First-principles data

According to DFT (r2SCAN), a neutral Ir-on-Zr antisite in ZrIr5P (P4/mmm) (28-atom cell) has an average outward breathing displacement of the defect's nearest neighbours of -0.064 angstrom and a largest host-atom relaxation distance of 0.086 angstrom.

According to DFT (r2SCAN), neutral V_Se in Sc10As3Se3 (P-62m) (32-atom simulation cell) has an average outward breathing displacement of the defect's nearest neighbours of -0.013 angstrom and a largest host-atom relaxation distance of 0.093 angstrom.

At the DFT (r2SCAN) level, a neutral Ni vacancy in LaPdNiSb2 (P4/nmm) (30-atom cell) shows an average outward breathing displacement of the defect's nearest neighbours of -0.017 angstrom and a largest host-atom relaxation distance of 0.051 angstrom.

At the DFT (r2SCAN) level, neutral Mg_Pd (site 1 of 3) in intermetallic Mg2Pd3Sn2 (R3m) (28-atom simulation cell) (remark: doubtful: the result may have an error that comes from the set-up or the analysis) shows an average outward breathing displacement of the defect's nearest neighbours of 0.049 angstrom.